| Compound | Symmetry | Case | Method | N(E) within ~0.4 eV of EF [states/eV per atom] |
|---|---|---|---|---|
| V3Co | Pm-3n | substitutional Nb impurity at the vanadium site (Nb_{V}), on 1 of 24 sublattice sites | DFT (PBEsol) | 1.042 |